First-principles data

amorphous In-Ga-Zn oxide (In:Ga:Zn = 5:1:6), Zn atom (bonded to 4 O; 2.38 Å from the defect) at interstitial H (charge -1; as a hydroxyl; nearest metals Zn at 2.3 Å, Zn at 2.4 Å, In at 2.7 Å, In at 2.7 Å and In at 3.1 Å) | LAK on r²SCAN geometries (remark: such values missed their lab check; a learned potential made the glass; metals trap two of the electrons, and in HSE06 such forms are almost never as stable as charge +1; includes a lasting rearrangement of the glass) | zinc-67 quadrupolar coupling C_Q: 19.1 MHz
amorphous InGaZnO4, Zn atom (bonded to 4 O and 1 H; to 4 O without the defect; 1.65 Å from the defect) at an O vacancy holding two H (charge 0; as two H on metals; the missing O was bonded to 1 Ga and 2 Zn; nearest metals Zn at 1.5 Å, Zn at 2.7 Å, Zn at 2.8 Å, Zn at 3.5 Å and Ga at 3.5 Å) | HSE06 on r²SCAN geometries (remark: such values missed their lab check; a learned potential made the glass; the structure isn't a minimum in HSE06; includes a lasting rearrangement of the glass; the sign means little, as η is near 1) | zinc-67 quadrupolar coupling C_Q: -16.5 MHz
amorphous InGaZnO_x (In/Ga/Zn molar ratio 1/4/1), Zn atom (bonded to 4 O; 2.51 Å from the defect) at interstitial H (charge -1; as H on metal; nearest metals Ga at 1.6 Å, Zn at 2.5 Å, Ga at 2.7 Å, In at 2.9 Å and In at 3.3 Å) | LAK on r²SCAN geometries (remark: such values missed their lab check; a learned potential made the glass; usually not the lowest form at this charge) | zinc-67 quadrupolar coupling C_Q: -24.0 MHz
a-InZnO (In:Zn = 1:5), Zn atom (bonded to 4 O; 2.95 Å from the defect) at an O vacancy holding two H (charge +2; as one H on metal and a hydroxyl; the missing O was bonded to 3 In; nearest metals In at 2.1 Å, In at 2.2 Å, In at 2.9 Å, Zn at 3.5 Å and In at 3.6 Å) | r²SCAN (remark: such values missed their lab check; a learned potential made the glass) | zinc-67 quadrupolar coupling C_Q: 32.7 MHz | ηQ: 0.43
a-InZnO (In:Zn = 1:3), Zn atom (neighbours O at 1.91, 1.94, 1.96 and 1.98 Å; nearest metal Zn at 2.91 Å; 2.41 Å from the defect) at interstitial H (charge +1; as a hydroxyl; nearest metals Zn at 2.4 Å, Zn at 2.4 Å, Zn at 2.5 Å, Zn at 2.9 Å and Zn at 2.9 Å) | LAK on r²SCAN geometries (remark: such values missed their lab check; a learned potential made the glass) | zinc-67 quadrupolar coupling C_Q: 7.8 MHz | ηQ: 0.39
a-InZnO (In:Zn = 5:1), Zn atom (bonded to 4 O at 1.92 to 2.05 Å), melt-quench model no. 1, without defects | r²SCAN with semicore states (remark: such values missed their lab check; a learned potential made the glass) | zinc-67 quadrupolar coupling C_Q: 21.7 MHz
amorphous InGaZnO_x (In/Ga/Zn molar ratio 5/1/3), Zn atom (with a share of the trapped electrons; neighbours O at 1.93, 2.13 and 2.35 Å; nearest metal In at 2.79 Å; 1.62 Å from the defect) at an O vacancy (charge 0; the missing O was bonded to 3 In and 1 Zn; nearest metals Zn at 1.6 Å, In at 2.0 Å, In at 2.2 Å, In at 2.4 Å and In at 3.6 Å) | LAK on r²SCAN geometries (remark: such values missed their lab check; a learned potential made the glass; it may ionize in a larger cell; the sign means little, as η is near 1) | zinc-67 quadrupolar coupling C_Q: -28.8 MHz | ηQ: 0.93
amorphous InGaZnO_x (In/Ga/Zn molar ratio 1/1/4), Zn atom (bonded to 4 O at 1.94 to 2.11 Å), melt-quench model no. 2, without defects | r²SCAN (remark: such values missed their lab check; a learned potential made the glass) | zinc-67 quadrupolar coupling C_Q: -21.5 MHz | ηQ: 0.57